First-principles data

According to v2-sregTM, neutral Ti_Pt in Ti3PtSi4 in Pm (32-atom cell) has a density of states N(E) averaged over approximately EF ± 0.4 eV of 0.567 states/eV per atom. According to LDA, the (101) face of Ti3MoRu2 in P4/mmm (11.6 Å film) has a theoretical band gap of 0.0 eV. At the PBEsol level, the (110) face of beta-dicobalt diphosphate (15.0 Å film) (remark: doubtful: the cell isn't fully relaxed) shows an electron affinity (EA) of 5.6 eV. At the vdW-DF3-opt1 level, MgZrIrAl in F-43m shows an electron effective mass of 1.16 m_0. At the r2SCAN level, the (110) face of PdNiCu in I4mm (5.6 Å film) shows a work function φ of 4.7 eV. According to HSE12s, the (010) surface of YAsSe in Pnma (7.7 Å film) has an electron affinity (EA) of 4.7 eV. According to r2SCAN, the (010) surface of CaNi2P4 in Fddd (9.2 Å film) has an average nearest-neighbor distance of 2.261 Å, a film thickness measured between the outermost atomic centers of 8.230 Å and a shortest interatomic distance d_min of 2.120 Å. At the LDA level, N_B (4-fold site) in magnesium tetraboride in Pnma (1 in 32) (remark: doubtful: it includes the strain energy of another functional's geometry) shows a substitution energy E_sub of 0.4 eV.